With DFT-r2SCAN, we obtain for TaNbAs2 in Pc a mass density of 10.07 g/cc, a mean NN distance of 2.615 Å, a cell parameter a of 4.881 Å, a unit-cell parameter b of 4.881 Å, a c of 6.352 Å and a lattice angle β of the conventional cell of 112.6 degrees. Calculations on ScIrSn in F-43m with DFT-r2SCAN yield a volume per atom of 21 Å^3/atom. With DFT-HSE06, we obtain for Mg₆S₂Te₃Se in P1 a volume per atom of 28 Å^3/atom. With DFT (LDA), we obtain for beryllium acetylide (BeC₂) in P4₂/mnm a calculated smallest valence-to-conduction band gap at the same k-point of 1.587 eV. Calculations on PbCd3S4 in Cm (+1% biaxial strain in the (100) plane) with DFT-HSE06 (remark: without LO-TO splitting) yield a highest-frequency Γ mode without LO–TO splitting of 303 cm^-1. Calculations on As₂S₂Se in R3̄m with rev-vdW-DF2 (remark: without LO-TO splitting) yield a highest-frequency Γ mode without LO–TO splitting of 319 cm^-1. With DFT-r2SCAN, we obtain for dicobalt nitride (Co₂N) in Pnnm (strained +1.8% in shear between [001] and [100]) (remark: without LO-TO splitting) a highest-frequency Γ mode without LO–TO splitting of 615 cm^-1. Calculations on Hf4PtPd in P4/mmm with rMS-RPBEl yield a DOS near EF (about ±0.2 eV) of 0.539 states/eV per atom.